gas-phase electron-impact dissociative ionization e + MoHF → MoH⁺ + F + 2e by B2GP-PLYP-D3(BJ)//ωB97X-D3(BJ) (remark: not checked against measurements) -> thermochemical threshold energy at 0 K 12.60 eV
gas-phase dissociative electron attachment e⁻ + PH2(OSiMe3) → PH(OSiMe3)⁻ + H by PBE0-D3(BJ)//ωB97X-D3(BJ) (remark: not checked against measurements) -> thermochemical threshold energy at 0 K 2.33 eV
reaction PF2Br(g) + e⁻ → PF2⁺(g) + Br⁻(g) + e⁻ by PBE0-D3(BJ)//ωB97X-D3(BJ) (remark: not checked against measurements) -> thermochemical threshold energy at 0 K 8.73 eV
gas-phase electron-impact dissociative ionization e + SiOCl2 → SiCl2⁺ + O + 2e by r²SCAN-D4//ωB97X-D3(BJ) (remark: not checked against measurements) -> thermochemical threshold energy at 0 K 14.95 eV
gas-phase dissociative electron attachment e⁻ + Ga(OEt)3 → Ga(OEt)2 + OEt⁻ by ωB97M-V//ωB97X-D3(BJ) (remark: not checked against measurements) -> thermochemical threshold energy at 0 K 2.15 eV
gas-phase dissociative ionization e⁻ + MoCpMe(CO)3 → MoCpMe(CO)2 + CO⁺ + 2 e⁻ by r²SCAN-D4//ωB97X-D3(BJ) (remark: not checked against measurements) -> thermochemical threshold energy at 0 K 15.64 eV
gas-phase dissociative electron attachment e⁻ + PH2(OEt) → PH(OEt)⁻ + H by B2GP-PLYP-D3(BJ)//ωB97X-D3(BJ) (remark: not checked against measurements) -> thermochemical threshold energy at 0 K 2.48 eV
gas-phase dissociative electron attachment e⁻ + Hdmap → dmap + H⁻, parent molecule: 1-dimethylamino-2-propanol, dmap: 1-dimethylamino-2-propoxyl radical by r²SCAN-D4//ωB97X-D3(BJ) (remark: not checked against measurements) -> thermochemical threshold energy at 0 K 3.36 eV
gas-phase electron-impact dissociative ionization e + Al(SiCl3)Cl2 → Al(SiCl3)Cl⁺ + Cl + 2e by CCSD(T)//ωB97X-D3(BJ) (remark: not checked against measurements) -> thermochemical threshold energy at 0 K 12.13 eV
the gas-phase ion-pair formation e⁻ + SiH2(NMe2) → SiH2⁻ + NMe2⁺ + e⁻ by r²SCAN-D4//ωB97X-D3(BJ) (remark: not checked against measurements; a ground state's spin is unsure; the ion is taken intact, though it has a lower isomer) -> thermochemical threshold energy at 0 K 10.33 eV
gas-phase dissociative electron attachment e⁻ + Rh(EtCp)(C2H4) → Rh(C2H4)⁻ + EtCp by r²SCAN-D4//ωB97X-D3(BJ) (remark: not checked against measurements) -> thermochemical threshold energy at 0 K 2.63 eV
the gas-phase dissociative ionization e⁻ + SiI(OMe) → SiI + OCH3⁺ (rearranged) + 2 e⁻ by r²SCAN-D4//ωB97X-D3(BJ) (remark: not checked against measurements) -> thermochemical threshold energy at 0 K 11.84 eV
H-loss channel forming RuCl2⁻ in DEA to gaseous RuHCl2 by CCSD(T)//ωB97X-D3(BJ) (remark: not checked against measurements) -> thermochemical threshold energy at 0 K -0.36 eV
gas-phase dissociative electron attachment e⁻ + YCl2(NHMe) → YCl(NHMe) + Cl⁻ by CCSD(T)//ωB97X-D3(BJ) (remark: not checked against measurements) -> thermochemical threshold energy at 0 K 1.86 eV
gas-phase DI process e⁻ + GeCl3(O2CH) → 2e⁻ + GeCl3⁺ + O2CH by ωB97M-V//ωB97X-D3(BJ) (remark: not checked against measurements) -> thermochemical threshold energy at 0 K 12.32 eV
the gas-phase dissociative ionization e⁻ + dmamp → CH2NMe2 + Me2CO⁺ + 2 e⁻, parent molecule: 1-dimethylamino-2-methyl-2-propoxyl radical by PBE0-D3(BJ)//ωB97X-D3(BJ) (remark: not checked against measurements) -> thermochemical threshold energy at 0 K 9.25 eV
gas-phase dissociative ionization e⁻ + MoCp(OH) → Mo(OH) + Cp⁺ + 2 e⁻ by r²SCAN-D4//ωB97X-D3(BJ) (remark: not checked against measurements) -> thermochemical threshold energy at 0 K 11.98 eV
gas-phase dissociative electron attachment e⁻ + Te(OH)(OMe) → Te(OH)⁻ + OCH3 by PBE0-D3(BJ)//ωB97X-D3(BJ) (remark: not checked against measurements) -> thermochemical threshold energy at 0 K 0.45 eV
gas-phase ion-pair formation e⁻ + ZnHEt → ZnEt⁺ + H⁻ + e⁻ by r²SCAN-D4//ωB97X-D3(BJ) (remark: not checked against measurements) -> thermochemical threshold energy at 0 K 9.64 eV
gas-phase dissociative ionization e⁻ + GeCp2 → GeCp⁺ + Cp + 2 e⁻ by ωB97M-V//ωB97X-D3(BJ) (remark: not checked against measurements) -> thermochemical threshold energy at 0 K 7.72 eV
the gas-phase dissociative ionization e⁻ + SnCl3(NiPr2) → SnCl2(NiPr2)⁺ (as loosely held pieces) + Cl + 2 e⁻ by B2GP-PLYP-D3(BJ)//ωB97X-D3(BJ) (remark: not checked against measurements) -> thermochemical threshold energy at 0 K 8.86 eV
reaction SnH2I2(g) + e⁻ → SnH2I⁺(g) + I⁻(g) + e⁻ by ωB97M-V//ωB97X-D3(BJ) (remark: not checked against measurements) -> thermochemical threshold energy at 0 K 7.19 eV
gas-phase dissociative ionization e⁻ + Sn(vinyl)4 → Sn(vinyl)3 + C2H3⁺ + 2 e⁻ by B2GP-PLYP-D3(BJ)//ωB97X-D3(BJ) (remark: not checked against measurements) -> thermochemical threshold energy at 0 K 11.84 eV
the gas-phase dissociative ionization e⁻ + SiMe3(Me-amd) → SiMe3 + Me-amd⁺ (rearranged) + 2 e⁻, Me-amd: N,N'-dimethylacetamidinato by ωB97M-V//ωB97X-D3(BJ) (remark: not checked against measurements) -> thermochemical threshold energy at 0 K 12.37 eV